DFT results

α-gallium(III) nitride, nearest-neighbor V_Ga–Si_Ga pair, spin magnetic moments of 1 and 0 μB in charge states -1 and -2, respectively; DD-r²SCAN (remark: such values missed their lab check); E_rel (q = -1, from the q = -2 geometry): 0.61 eV; Huang–Rhys S of the final charge state -1 after a vertical transition at the geometry of charge state -2: 14; accepting-mode phonon energy ħΩ for charge state -1, along the -1/-2 configuration coordinate: 38 meV; E_rel (q = -2, from the q = -1 geometry): 0.68 eV; Huang–Rhys S of the final charge state -2 after a vertical transition at the geometry of charge state -1: 15; accepting-mode phonon energy ħΩ for charge state -2, along the -1/-2 configuration coordinate: 41 meV
alpha-Al2O3 (R-3c), N on O's site next to a vacancy of O, net spin 0 μB at charge +3 and 1 μB at charge +2, in a metastable form at charge +3; r²SCAN (remark: one charge would lose its carrier to a band; such values missed their lab check); E_rel (q = +2, from the q = +3 geometry): 4.46 eV
α-quartz silicon dioxide (No. 154), nearest-neighbor H_i–Al_Si pair, spin magnetic moments of 0 and 1 μB in charge states 0 and -1, respectively; DD-r²SCAN (remark: one charge is never the lowest (negative U); from an extrapolated curve; such values missed their lab check); E_rel (q = -1, from the q = 0 geometry): 4.02 eV
monoclinic hafnia (No. 14), nearest-neighbor V_O–Sr_Hf pair, O sublattice position coordinated by 3 Hf atoms, mean separation 2.08 Å, total spin magnetization 1 μB (charge state +1), 0 μB (charge state 0); r²SCAN (remark: one charge is never the lowest (negative U); one charge would lose its carrier to a band; from an extrapolated curve; such values missed their lab check); E_rel (q = +1, from the q = 0 geometry): 0.74 eV; Huang–Rhys S of the final charge state +1 after a vertical transition at the geometry of charge state 0: 27
w-aluminum nitride, C_Al, spin magnetic moments of 1 and 0 μB in charge states +2 and +1, respectively; r²SCAN (remark: one charge would lose its carrier to a band; from an extrapolated curve; such values missed their lab check); E_rel (q = +2, from the q = +1 geometry): 1.93 eV
4H-silicon carbide (No. 186), nearest-neighbor V_C–P_Si pair, hk configuration, Si(h) and C(k) sites, total magnetic moment 1 μ_B for q = 0 and 0 μ_B for q = -1; DD-r²SCAN (remark: such values missed their lab check); E_rel (q = 0, from the q = -1 geometry): 0.57 eV; Huang–Rhys S of the final charge state 0 after a vertical transition at the geometry of charge state -1: 18; accepting-mode phonon energy ħΩ for charge state 0, along the 0/-1 configuration coordinate: 28 meV; E_rel (q = -1, from the q = 0 geometry): 0.60 eV; Huang–Rhys S of the final charge state -1 after a vertical transition at the geometry of charge state 0: 14; accepting-mode phonon energy ħΩ for charge state -1, along the 0/-1 configuration coordinate: 38 meV
C (Fd-3m), Al on C's site next to a vacancy of C, net spin 1 μB at charge 0 and 2 μB at charge -1; DD-r²SCAN (remark: such values missed their lab check); E_rel (q = 0, from the q = -1 geometry): 0.26 eV; Huang–Rhys S of the final charge state 0 after a vertical transition at the geometry of charge state -1: 4.5; accepting-mode phonon energy ħΩ for charge state 0, along the 0/-1 configuration coordinate: 57 meV; E_rel (q = -1, from the q = 0 geometry): 0.15 eV; Huang–Rhys S of the final charge state -1 after a vertical transition at the geometry of charge state 0: 3.2; accepting-mode phonon energy ħΩ for charge state -1, along the 0/-1 configuration coordinate: 46 meV
cubic Sc2O3 (Ia-3), Al on Sc's site, on the Sc site with 6 O neighbours at a mean 2.12 Å, net spin 1 μB at charge +1 and 0 μB at charge 0, in a metastable form at charge 0; HSE06 (remark: from an extrapolated curve; such values missed their lab check); E_rel (q = +1, from the q = 0 geometry): 1.20 eV; Huang–Rhys S of the final charge state +1 after a vertical transition at the geometry of charge state 0: 27